## kyawthuite (bismuth antimonate), electron transport
HSE06 + SOC results
maximum S²σ/τ at 300 K: 6.8 ×10¹⁰ W/(m K² s)
maximum S²σ/τ at 600 K: 16 ×10¹⁰ W/(m K² s)
maximum S²σ/τ at 900 K: 24 ×10¹⁰ W/(m K² s)